[r2SCAN+U] FeOF [Pnma, #62]: average volume per atom = 12 Å3/atom